First-principles data

- amorphous In-Ga-Zn-O (In:Ga:Zn = 1:4:1), O atom (bonded to 2 In and 1 Ga; 3.37 Å from the defect) at interstitial H (charge -1; as a hydroxyl; nearest metals Ga at 2.4 Å, Ga at 2.5 Å, In at 2.5 Å, Ga at 3.3 Å and Ga at 3.5 Å): LAK on r2SCAN geometries (remark: such values missed their lab check; a learned potential made the glass; the structure isn't a minimum in HSE06; metals trap two of the electrons, and in HSE06 such forms are almost never as stable as charge +1; includes a lasting rearrangement of the glass) ¹⁷O QCC (C_Q) 5.48 MHz